Computed values

PBE predicts that the (111) surface plane of ruthenium in Fm-3m (6.6 Å thick layer) has a surface energy of 2.26 J m-2.